Q: What does revPBE give for a (11-20) film of AgCd (ca. 8 Å thick, outermost silver exchanged for gold)?
A: The electronic density of states near the Fermi level (within about 0.2 eV) is 0.409 states/eV per atom.

Q: What does r2SCAN+rVV10 give for Cd substituting for Ga in InGaSe2 [P-6m2] (1 in 8) (remark: doubtful: the moment doesn't fit the electron count, so bands are partly filled on this k-mesh)?
A: The total spin magnetic moment of the cell is 0.527 Bohr magnetons and the largest atomic spin magnetic moment is 0.036 Bohr magnetons.

Task: estimate the PBE result for the (11-20) surface of In3GaAlAs5 [R3m] (6.3 Å film).
Answer: VBM depth below vacuum 4.93 eV

Q: What does PBEsol give for tetragonal TaNbRu<sub>2</sub> [P4/mmm]?
A: The bulk modulus B is 255 GPa.

Task: estimate the vdW-DF-cx result for a sheet of SnPtSSe3 [Pm] (2 layers).
Answer: cleaving energy 0.41 J m⁻²

Q: What does PBEsol give for a neutral native Ru interstitial (Ru<sub>i</sub>) in orthorhombic BaSrRu<sub>2</sub>O<sub>6</sub> [Amm2] (supercell size: 30 atoms)?
A: The max. displacement of host atoms is 0.462 Å.

Task: estimate the PBE result for a neutral Ta vacancy defect (VTa) in trigonal K<sub>3</sub>Ta<sub>2</sub>NbO<sub>9</sub> [P-3m1] (supercell size: 30 atoms).
Answer: mean outward relaxation of the nearest neighbours around the defect 0.194 Å and max. displacement of host atoms 0.348 Å

Task: estimate the PBE result for P replacing C (PC) (site 1 of 2) in trigonal Si<sub>2</sub>CGe [P3m1] (substitution level 1/8).
Answer: unit-cell edge length a 3.553 Å, unit-cell edge length c 11.83 Å, average bond length at the dopant site (4 nearest neighbors) 2.350 Å and relative change in volume per atom 4.344 %

Q: What does LAK give for a FeSi-type RuGe(001) slab (9.7 Å thick film)?
A: The work function is 4.47 eV.

Q: What does PBEsol give for tetragonal CdSnHg<sub>2</sub>S<sub>4</sub> [P4/mmm] (remark: doubtful)?
A: The electronic density of states near the Fermi level (within about 0.4 eV) is 0.200 states/eV per atom.

Task: estimate the PBEsol result for δ-WN [P-6m2].
Answer: unit-cell edge length a 2.847 Å and unit-cell edge length c 2.878 Å
In experiments on it, a = 2.899, c = 2.832 Å (MoC type, hexagonal).

Q: What does SCAN give for In4Ga2P3As3 [P3m1] (remark: doubtful: it includes the strain energy of another functional's geometry)?
A: The E<sub>f</sub> is -0.32 eV per atom.

Task: estimate the PBE result for orthorhombic HfSi<sub>2</sub> [Fddd].
Answer: unit-cell edge length a 5.066 Å, cell parameter along the b axis 8.642 Å, unit-cell edge length c 8.924 Å, density 7.978 g/cm^3, average nearest-neighbor distance ⟨d<sub>NN</sub>⟩ 2.643 Å and minimum distance between any two atoms 2.619 Å
When HfSi2 (C49, Cmcm) is measured, the density is 8030 kg/m³.

Q: What does MACE-MPA-0 (machine-learned potential) give for a neutral Na vacancy defect (VNa) in tetragonal Na<sub>2</sub>CaOF<sub>2</sub> [P4/mmm] (24-atom host supercell, chemical potentials taken from the elemental phases)?
A: The defect formation enthalpy ΔH<sub>f</sub> is 2.23 eV.

Q: What does r2SCAN+D3(BJ) give for Al substituting for Si in TiSiO4 [P-6m2] (1 in 6)?
A: The largest atomic spin magnetic moment is 0.136 Bohr magnetons.

Q: What does PET-MAD-S 1.6 (machine-learned potential) give for KBa3 [P63/mmc]?
A: The average volume per atom is 68.3 Å3/atom.

Q: What does SCAN give for a sheet of monoclinic WMoS<sub>2</sub>Se<sub>2</sub> [Cm] (2-layer stack)?
A: The hole effective mass (harmonic mean over directions) is 1.198 m₀.

Task: estimate the PBEsol result for an orthorhombic Ta<sub>2</sub>AsP(100) slab [Imm2] (8.4 Å thick film).
Answer: work function 4.80 eV

Q: What does PBE0@PBE give for a tetragonal InAl<sub>2</sub>As<sub>3</sub>(100) slab [I-4m2] (4.1 Å thick film)?
A: The CBM depth below vacuum is 3.12 eV.

Q: What does MACE-MPA-0 (machine-learned potential) give for Cd2Zn3O5 [Cm]?
A: The E<sub>f</sub> is -1.38 eV per atom.

Q: What does LAK give for a neutral Ta vacancy in monoclinic LaTaO4 [P21/c] (24-atom cell, from the pure elements) (remark: doubtful: it includes the strain energy of another functional's geometry)?
A: The defect formation enthalpy ΔH<sub>f</sub> is 15.14 eV.

Q: What does PBE give for hexagonal Mg<sub>6</sub>AlSn [P-6m2]?
A: The density is 2.761 g/cm^3, the average nearest-neighbor distance ⟨d<sub>NN</sub>⟩ is 3.100 Å, the unit-cell edge length a is 6.266 Å, the unit-cell edge length c is 5.156 Å, the average bond length from Sn to its 12 closest atoms is 3.145 Å and the average bond length from Al to its 12 closest atoms is 3.131 Å.

Q: What does PBEsol give for Ge substituting for Sb in Ga4PAs2Sb [R3m] (1 in 4) (remark: doubtful: the moment doesn't fit the electron count, so bands are partly filled on this k-mesh)?
A: The total spin magnetic moment of the cell is 0.534 Bohr magnetons and the largest atomic spin magnetic moment is 0.043 Bohr magnetons.

Task: estimate the r2SCAN result for GeCS4 [I-4].
Answer: calculated largest gap near E<sub>F</sub> 2.181 eV and calculated E<sub>gap</sub> (HOMO-LUMO) 2.181 eV